First-principles data

At the rev-vdW-DF2 level, ordered W₀.₅Mo₀.₅O₃ (P2₁/m) (-0.8% axial strain in the [010] direction) shows a maximum first-shell bond length around tungsten of 2.043 Å and a mean strain normal to the load axis of 0.431 %.

According to PBEsol, TaW2 (Fmmm) has a maximum first-shell bond length around tungsten of 2.781 Å.

At the PBE+D3(BJ) level, WReSe4 (P21/m) (at 2 GPa) shows a maximum first-shell bond length around tungsten of 2.784 Å and a volume strain ε_V of -3.600 %.

At the r2SCAN+D3(BJ) level, WMo3S6Se2 (Cm) (+4.5% biaxial strain in the (100) plane) shows a maximum first-shell bond length around tungsten of 2.556 Å and an ε_zz (z normal to the (100) plane) of -1.672 %.

At the PBEsol level, VW2 (Fmmm) shows a maximum first-shell bond length around tungsten of 3.153 Å.

At the rev-vdW-DF2 level, ordered W₀.₅Mo₀.₅Te₂ (C2/m) (-0.75% axial strain in the [010] direction) shows a maximum first-shell bond length around tungsten of 2.735 Å and a mean strain normal to the load axis of 0.135 %.

According to PBE, SnWO₅ (Pmn2₁) (+2.4% axial strain in the [001] direction) has a maximum first-shell bond length around tungsten of 2.129 Å and a mean strain normal to the load axis of -0.633 %.

According to PBEsol, ZrWAl₆ (C2/m) (biaxial ε_∥ = -1%, (001) plane) has a maximum first-shell bond length around tungsten of 2.867 Å and an ε_zz (z normal to the (001) plane) of 0.675 %.

At the PBE+D3(BJ) level, W2MoVS8 (Pmm2) (+0.75% biaxial strain in the (010) plane) shows a maximum first-shell bond length around tungsten of 2.407 Å and an ε_zz (z normal to the (010) plane) of -0.231 %.

At the r2SCAN level, TaW (Cmmm) (-3% axial strain in the [010] direction) shows a maximum first-shell bond length around tungsten of 2.815 Å and a mean strain normal to the load axis of 1.183 %.

At the r2SCAN+D3(BJ) level, NbMoReWS8 (Pmm2) shows a maximum first-shell bond length around tungsten of 2.415 Å.

According to PBEsol, TiW₆ (Fmmm) has a maximum first-shell bond length around tungsten of 2.736 Å.

At the PBEsol level, HfTiW₂Mo₂ (Imm2) shows a maximum first-shell bond length around tungsten of 2.651 Å.

At the PBE level, ordered W₀.₂₅Mo₀.₇₅N (P2/m) (+1% axial strain in the [010] direction) shows a maximum first-shell bond length around tungsten of 2.175 Å and a mean strain normal to the load axis of -0.240 %.

According to LDA, MnWCoNi (Fmmm) (+0.75% biaxial strain in the (001) plane) has a maximum first-shell bond length around tungsten of 2.737 Å and an ε_zz (z normal to the (001) plane) of -0.520 %.

According to PBE, W₂Co₂CuAl₃ (Pmmm) (biaxial ε_∥ = +0.75%, (100) plane) has a maximum first-shell bond length around tungsten of 2.777 Å and an ε_zz (z normal to the (100) plane) of -1.103 %.